Calculated properties

amorphous InGaZnO4, O atom (bonded to 1 In and 2 Ga; 2.72 Å from the defect) at an O vacancy (charge +2; the missing O was bonded to 2 In and 1 Ga; nearest metals Ga at 2.1 Å, In at 2.5 Å, In at 2.5 Å, Ga at 2.6 Å and Ga at 3.3 Å) by r2SCAN meta-GGA (remark: such values missed their lab check; a learned potential made the glass) → NQCC C_Q for ¹⁷O 5.31 MHz, electric-field-gradient (EFG) asymmetry η 0.38